crystal & system & method & remark & reaction energy of ligand uptake [eV] \\
\hline
fluorinated monoclinic ZrO2(-111), with 18.0 F per nm² & reaction Zr(C2H5)2* + F* + C2H6(g) → Zr(C2H5)3* + HF(g) at a top Zr atom (originally bonded to 6 F; already out on the surface, 6.4 Å from its lattice site), in a rebuilt form of the surface, 1.33 nm² cell & rev-vdW-DF2//r2SCAN+rVV10 & not checked against measurements; the last uptake includes an O atom's return to its site; the surface has many rebuilt forms, and lower ones may exist; the surface is metastable, as it has a lower form & 2.42 \\
fluorine-terminated rutile SnO$_2$(110) at 9.3 F nm⁻² & reaction Sn* + F* + SiBr4(g) → SnBr* + SiFBr3(g) at a top Sn atom (originally bonded to 5 O and 1 F), simulation cell with a 1.29 nm² cross-section parallel to the surface & HSE06-D3(BJ)//r2SCAN+rVV10 & not checked against measurements; sensitive to the slab's thickness & -0.98 \\